Simulation summary

Crystal  Space group  Theory  Cell length a [Å]  Lattice parameter c [Å]  Density ρ [g/cc]  Average nearest-neighbor distance [Å]
MnGa2  P4/mmm  r2SCAN meta-GGA  4.318  2.623  6.601  2.526